Ca2 Ni1 Ru1 Zn1 (space group Cm, #8) by LDA (remark: doubtful: it includes the strain energy of another functional's geometry) -> ΔH_mix relative to Ca₂ZnNi₂ (Immm) and Ca₂ZnRu₂ (Immm) 56.32 meV atom⁻¹